compound, symmetry, functional, result
RbBi, "P21/c, #14", r2SCAN+rVV10 shifted to the HSE06 gap, direct-transition absorption onset at α = 10 × 10⁴ cm⁻¹ 1.56 eV
TaNb2Ir, "Ama2, #40", r2SCAN, V_zz(Ir) 2.07 ×10²¹ V/m²; asymmetry parameter of the electric field gradient at Ir 0.61